Simulation summary

Tl2Hg2ZrI6 (space group #12) | r2SCAN+rVV10 | Vzz at the Tl nucleus 8.90 ×10²¹ V/m² | asymmetry parameter η of the Tl EFG tensor 0.61 | Vzz at the Zr nucleus 0.51 ×10²¹ V/m² | asymmetry parameter η of the Zr EFG tensor 0.27 | magnitude of the Zr quadrupole coupling constant 2.15 MHz | highest pure quadrupole resonance frequency of zirconium 0.636 MHz